DFT results

hexagonal BaGePd2 (#194), (11-20) face, 8.8 Å film by HSE -> vacuum work function 3.07 eV